{"compound": "InGa4AlN6", "space_group": "P3m1, no. 156", "method": "DFT-PBE", "hole mass (harmonic mean over directions) [m_e]": 0.576}
{"compound": "NaLiHgTe2", "space_group": "P-4m2, no. 115", "method": "PBE+D3(BJ)", "hole mass (harmonic mean over directions) [m_e]": 0.197}
{"compound": "Ba3ZrSn2O9", "space_group": "P4/mmm, no. 123", "method": "DFT-PBEsol", "hole mass (harmonic mean over directions) [m_e]": 1.481}
{"compound": "K3PS2Se2", "space_group": "Fmm2", "method": "DFT-r2SCAN", "hole mass (harmonic mean over directions) [m_e]": 1.263, "shear modulus (Hill average) [GPa]": 7.84, "Young's modulus (Hill average) [GPa]": 20.55}
{"compound": "Na3SbSeS3", "space_group": "R3m, no. 160", "method": "DFT-r2SCAN", "hole mass (harmonic mean over directions) [m_e]": 0.940}
{"compound": "Tl3ClBr2", "space_group": "P-6m2, no. 187", "system": "+2.4% equibiaxial strain in (0001)", "method": "rSCAN", "hole mass (harmonic mean over directions) [m_e]": 0.458}
{"compound": "InGa2BN4", "space_group": "Cm", "system": "at 5 GPa", "method": "DFT-PBEsol", "hole mass (harmonic mean over directions) [m_e]": 0.464}
{"compound": "RbAlSiO4", "space_group": "P6_3, no. 173", "method": "DFT-PBE", "remark": "doubtful", "hole mass (harmonic mean over directions) [m_e]": 1.937}